formula  symmetry  method  magnetic moment [μB/atom]
Ag2BaO4  I41/a  r²SCAN  0.00
VGaO4  C2/m  PBEsol  0.00